Calculated properties

the aqueous oxidation of the Ge-Si bond of GeHF2-SiH3 (a cluster model of SiGe) by peracetic acid (3 further explicit waters, etchant at 1 mol/L, an alternative to the lowest path found, multistep oxidation) was studied in ωB97M-V/SMD//B3LYP-D4 (remark: this method missed its lab check; ωB97M-V's barriers for Ge and SiGe are far above those from measured etch rates), where its activation free energy at 25 °C (largest rise from the reactants or any earlier minimum) equals 83.8 kJ/mol.